Calculated properties

r2SCAN run on Sc4GeSe2S (No. 10) finished: formation energy per atom = -1.72 eV/atom
r2SCAN run on LiSi2O2(AsO4) (No. 15) finished: atomic volume = 10.9 A^3/atom